Formula & Symmetry & Case & Functional & Result & experiment \\
\hline
CuSn3O4 & P4mm & +2% biaxial strain in the (001) plane, other dimensions held & rev-vdW-DF2 & DOS within ~0.4 eV of E_F 0.281 states/eV per atom; E_strained − E_unstrained 7.521 meV atom⁻¹; mean biaxial stress (tension positive) 3.714 GPa & - \\
TaW3Cu2 & Cmmm, #65 & - & PBEsol & DOS within ~0.2 eV of E_F 0.660 states/eV per atom; G_VRH 82.39 GPa; modulus of elasticity (Hill average) 221.7 GPa; ν_VRH 0.346; aggregate compressional wave velocity V_P 4.647 km s⁻¹; polycrystalline transverse sound velocity 2.257 km s⁻¹ & - \\
orthorhombic tridymite (SiO2) & C2221, #20 & [001]–[100] shear strain: +3.6% & HSE06 & electron effective mass m* 0.56 m_e & SiO2 (amorphous): electron mass = 0.5 m_e (film, tunnelling effective mass, thermally grown thin oxide, Fowler-Nordheim tunnelling) \\
La2Ta2C3 & C2/m & - & optPBE-vdW & volume per atom 17.8 Å³ per atom & - \\